{"compound": "tetragonal AgCuTl2Cl6", "space_group": "I4/mmm", "system": "(1 0 0)-oriented surface, 13.7-Å-thick slab", "method": "LDA", "density of states within about 0.2 eV of the Fermi level [states/eV per atom]": 0.219}
{"compound": "tetragonal Ca4MgAg5", "space_group": "P4/mmm", "system": "Sn dopant on a Mg site, substituted fraction x = 1/4", "method": "LDA", "density of states within about 0.4 eV of the Fermi level [states/eV per atom]": 0.543}
{"compound": "monoclinic In5Te2SeS2", "space_group": "C2/m", "system": "neutral Se-on-Te antisite defect, 30-atom supercell", "method": "HSE06", "density of states within about 0.4 eV of the Fermi level [states/eV per atom]": 0.315}
{"compound": "LaCoPdP2", "system": "thin (110)-oriented layer, t_film ≈ 8 Å, surface ∥ parent {100}_tet, Ni replacing the outermost Co", "method": "r2SCAN", "work function [eV]": 3.96}
{"compound": "monoclinic iron(III) arsenate", "system": "(0 1 0)-oriented surface, 12.2-Å-thick slab", "method": "vdW-DF", "remark": "not the ground state", "electron affinity [eV]": 6.19}
{"compound": "triclinic Cu2ZrSSeTe", "space_group": "P-1", "system": "neutral Cu-on-S antisite defect, 24-atom supercell, referenced to the pure elements", "method": "PBEsol", "remark": "doubtful", "defect formation energy [eV]": 4.09}
{"compound": "monoclinic Sn2Ge2Si3", "space_group": "Cm", "method": "HSE06", "remark": "doubtful: the run may have ended in a false, metastable or unconverged electronic or spin state", "calculated gap between filled and empty levels [eV]": 0.131}
{"compound": "PbI2", "space_group": "P3m1", "system": "sheet, 4 layers", "method": "r²SCAN+rVV10", "electron affinity [eV]": 3.76}
{"compound": "tetragonal K4RhO5", "space_group": "I4", "system": "Fe dopant on a Rh site, substituted fraction x = 1/4", "method": "PBEsol", "largest spin moment on one atom [μB]": 2.053}
{"compound": "Sb5As3Se12", "space_group": "Pm", "method": "rev-vdW-DF2", "volume [Å³ per atom]": 26.4}
{"compound": "hexagonal Y6FeSn2", "space_group": "P-62m", "method": "PET-OMat-S (machine-learned potential)", "energy of formation [eV per atom]": -0.42}
{"compound": "monoclinic SrSb2", "space_group": "P2_1/m", "system": "(1 1 0)-oriented surface, 9.5-Å-thick slab", "method": "PBEsol", "density of states within about 0.2 eV of the Fermi level [states/eV per atom]": 0.498}
{"compound": "monoclinic zinc molybdenum oxide", "space_group": "P2/c", "system": "As dopant on a Zn site, substituted fraction x = 1/4", "method": "HSE06", "calculated widest gap near the Fermi level [eV]": 1.638, "calculated gap between filled and empty levels [eV]": 1.638, "net spin moment of the cell [μB]": 1, "expt.": "undoped ZnMoO4 (wolframite, P2/c): band gap = 3.22 eV"}
{"compound": "monoclinic PtGaS", "space_group": "P2_1", "system": "(1 0 0)-oriented surface, 11.0-Å-thick slab", "method": "OFR2", "electron affinity [eV]": 4.91}
{"compound": "vacancy-ordered double perovskite cesium hexabromostannate(IV)", "system": "(1 1 1)-oriented surface, 18.7-Å-thick slab", "method": "PET-MAD-S 1.6+D3(BJ) (machine-learned potential)", "surface energy [J/m²]": 0.16}
{"compound": "Zr3SnTe8", "space_group": "P63mc", "system": "neutral Ar interstitial, 24-atom cell, from the pure elements", "method": "PET-OMAD-S (machine-learned potential)", "defect formation energy [eV]": 1.94}